First-principles data

1. wurtzite GaN [P63mc, #186], (Sc_Ga + Mn_Ga) complex, charge 0, spin 2, about Cs symmetry, nucleus: Sc with 4 N at 2.05 to 2.09 Å, part of the defect, 3.17 Å from the atom with the most spin: r²SCAN on HSE06 geometries (remark: not checked against measurements) CQ(⁴⁵Sc) -5.98 MHz
2. monoclinic HfO2 [P21/c, #14], (W_Hf + Sc_Hf) complex, charge 0, spin 1/2, about C1 symmetry, nucleus: Sc with 7 O at 2.05 to 2.31 Å, part of the defect, 3.26 Å from the atom with the most spin: HSE (remark: not checked against measurements) CQ(⁴⁵Sc) -12.9 MHz, asymmetry parameter of the electric-field-gradient (EFG) tensor 0.47